Calculated properties

crystal; space group; theory; result; measured
Na₂Tc₃O₇; No. 2; r2SCAN; maximum local spin magnetic moment μ_spin within a sphere 1.27 Bohr magnetons; -
CrPd4Au; C2/m; r2SCAN; maximum local spin magnetic moment μ_spin within a sphere 3.43 Bohr magnetons; -
Li₂AmBr₆; No. 162; r2SCAN+rVV10; maximum local spin magnetic moment μ_spin within a sphere 5.41 Bohr magnetons; -
Ti₂CoIr₂CuGa₂; No. 115; r2SCAN; maximum local spin magnetic moment μ_spin within a sphere 1.57 Bohr magnetons; -
Mn₂Sb₂O₇; No. 227; r2SCAN+U; "maximum local spin magnetic moment μ_spin within a sphere 4.31 Bohr magnetons; energy change from the most favourable altermagnetic order to the most favourable competing order -0.7 meV per magnetic atom"; -
Cr₃RuRh₂; No. 123; r2SCAN; maximum local spin magnetic moment μ_spin within a sphere 2.90 Bohr magnetons; -
schafarzikite (FeSb₂O₄); -; r2SCAN+U; "maximum local spin magnetic moment μ_spin within a sphere 3.47 Bohr magnetons; energy change from the most favourable altermagnetic order to the most favourable competing order -10 meV per magnetic atom"; ordered moment 3.8 μB (for Fe, 4.2 K)
La₂ZnMnO₆; No. 148; r2SCAN+U; maximum local spin magnetic moment μ_spin within a sphere 2.61 Bohr magnetons; -
BaVF₄; No. 63; r2SCAN+U; maximum local spin magnetic moment μ_spin within a sphere 2.22 Bohr magnetons; -
MnFeF₄; No. 30; r2SCAN+U; "maximum local spin magnetic moment μ_spin within a sphere 4.22 Bohr magnetons; mean spin-splitting energy over the uppermost 1 eV of the occupied bands 0.023 eV; mean spin-splitting energy over the first 1 eV of the unoccupied bands 0.008 eV; energy change from the most favourable altermagnetic order to the most favourable competing order 5.0 meV per magnetic atom"; -
Cu₂MnO₄; No. 141; r2SCAN+U; maximum local spin magnetic moment μ_spin within a sphere 3.75 Bohr magnetons; -
Y₂CoSb; No. 11; r2SCAN; maximum local spin magnetic moment μ_spin within a sphere 1.61 Bohr magnetons; -